DFT results

formula & symmetry & case & theory & remark & result \\
\hline
Cu3Fe2InS6 & C2, no. 5 & - & DFT (r2SCAN) & not the ground state & density of states within about 0.4 eV of the Fermi energy 0.438 states/eV per atom; spin polarisation in the vicinity of the Fermi level -22.61 %; maximum atom-resolved spin moment 3.491 μB \\
Au4GaAl3 & P4/mmm & on the lattice of Rh4GaAl3 & SCAN & - & density of states within about 0.2 eV of the Fermi energy 0.270 states/eV per atom \\
SnAs & P63/mmc & - & MS1 & doubtful & avg. Fermi velocity v_F 9.910 10⁵ m/s \\
PbLa2SnO6 & R3 & - & hybrid DFT (HSE06) & - & electron band mass 1.23 m0 \\
NNiZr3 & Cmcm, no. 63 & - & optPBE-vdW & - & density of states within about 0.2 eV of the Fermi energy 0.545 states/eV per atom \\
CsInTe2 & I-4m2, no. 119 & - & hybrid DFT (HSE06) & - & a-axis lattice constant 4.485 angstrom; lattice constant c 16.21 angstrom; density 5.122 g cm⁻³; ⟨d_NN⟩ 3.101 angstrom \\
PbTe & P63/mmc & -0.8% uniaxial strain along [11-20] & SevenNet-l3i5 (machine-learned potential) & - & strain energy 0.245 meV/atom; uniaxial tensile stress (negative in compression) -0.277 GPa \\
CoGaIrSc & F-43m, no. 216 & - & hybrid DFT (HSE06) & - & softest optical mode frequency at q = 0 (negative if unstable) 180.9 cm⁻¹ \\